First-principles data

Within r2SCAN meta-GGA, Pd4Co2Si3 (Amm2) (spins alternating (010) planes) (remark: doubtful: it includes the strain energy of another functional's geometry) is found to have an energy relative to the ferromagnetic start of 61.20 meV per Co atom. Ag2CoSnO4 (C2/m) (spins alternating (110) planes) was studied in DFT-LDA (remark: doubtful: it includes the strain energy of another functional's geometry), where its energy relative to the ferromagnetic start equals -32.21 meV per Co atom. Within RPBE, AgCo (R-3m, #166) (no spin) is found to have an energy relative to the ferromagnetic start of 419.5 meV per Co atom. Co3Sn2S2 (R-3m) (no spin) was studied in PBE+U (remark: doubtful: it includes the strain energy of another functional's geometry), where its energy relative to the ferromagnetic start equals 211.9 meV per Co atom. β-cobalt (spins alternating (111) planes) was studied in DFT (PBE) (remark: doubtful: it includes the strain energy of another functional's geometry), where its energy relative to the ferromagnetic start equals 185.2 meV per Co atom. trirutile cobalt tantalate (no spin) was studied in DFT (PBEsol), where its energy relative to the ferromagnetic start equals 364.0 meV per Co atom. Within DFT (PBE), L11 PtCo (spins alternating (10-11) planes) (remark: doubtful: it includes the strain energy of another functional's geometry) is found to have an energy relative to the ferromagnetic start of 203.9 meV per Co atom. Within LDA+U, Co2LaBaO6 (P4/mmm, #123) (no spin) (remark: doubtful: it includes the strain energy of another functional's geometry) is found to have an energy relative to the ferromagnetic start of 184.3 meV per Co atom.